Simulation summary

monoclinic Ba4Rh2In3 (C2/m, no. 12)
functional: r²SCAN
B0: 29 GPa

orthorhombic Mg4In5Bi (Pmmm, no. 47)
functional: r²SCAN
CIELAB lightness L*: 94
CIELAB a*: 0.00
b*: -1
C*: 1

tetragonal CeBiOS2 (P4/nmm, no. 129)
functional: r²SCAN+rVV10
occupation n_5d per Ce atom: 1.3
band center ε_5d − EF of occupied Ce states: -4.58 eV
occupation n_4f per Ce atom: 1.1
band center ε_4f − EF of occupied Ce states: -0.80 eV
occupation n_6s per Bi atom: 1.9
band center ε_6s − EF of occupied Bi states: -11.43 eV

ScZr3C2Te2 (P3m1)
functional: r²SCAN
ε2 at 3 eV excluding the intraband (Drude) term: 9.7
ε2 at 5 eV excluding the intraband (Drude) term: 10

trigonal RbKPbF6 (P-31c, no. 163)
functional: r²SCAN
occupation n_6p per Pb atom: 0.7
occupied Pb 6p band center relative to the valence band maximum: -2.10 eV
occupation n_2p per F atom: 5.6
occupied F 2p band center relative to the valence band maximum: -0.68 eV

rhombohedral Ni3VSb2(PO4)6 (R3, no. 146)
functional: r²SCAN+U
occupation n_3d per Ni atom: 8.2
occupied Ni 3d band center relative to the valence band maximum: -2.50 eV
occupation n_3d per V atom: 2.9
occupied V 3d band center relative to the valence band maximum: -4.89 eV
occupation n_5s per Sb atom: 1.6
occupied Sb 5s band center relative to the valence band maximum: -6.86 eV

monoclinic C17H16INO2 (P21, no. 4)
functional: r²SCAN+rVV10
occupation n_2p per C atom: 2.8
occupied C 2p band center relative to the valence band maximum: -4.97 eV
occupation n_1s per H atom: 0.7
occupied H 1s band center relative to the valence band maximum: -5.91 eV
occupation n_2p per O atom: 4.5
occupied O 2p band center relative to the valence band maximum: -4.18 eV

orthorhombic CaZnOSe (Pca21, no. 29)
functional: r²SCAN
atomic volume: 19.8 Å^3/atom